Calculated properties

Mg on CdSe(10-10) by r2SCAN => interfacial energy γ -1.39 J/m2
Si(001)–TiSi interface by r2SCAN => interfacial energy γ 1.55 J/m2
Yb3Si5 on ZnS(001) by r2SCAN => interfacial energy γ -0.566 J/m2
CdTe(001)–TiN interface by r2SCAN => interfacial energy γ 1.19 J/m2
ZnS(110)–Ti3SiC2 interface by r2SCAN => interfacial energy γ -0.954 J/m2
WSi2 on InGaAs2(001) by r2SCAN => interfacial energy γ 1.88 J/m2
AlSb(001)–Ho interface by r2SCAN => interfacial energy γ -1.92 J/m2
GaP(110)–TaC interface by r2SCAN => interfacial energy γ 1.03 J/m2
WC on CdSe(0001) by r2SCAN => interfacial energy γ 1.94 J/m2
InGaAs2(001)–W interface by r2SCAN => interfacial energy γ 2.02 J/m2
CdSe(0001)–ZrSi2 interface by r2SCAN => interfacial energy γ -0.727 J/m2
In2AsP(110)–WSi2 interface by r2SCAN => interfacial energy γ 1.96 J/m2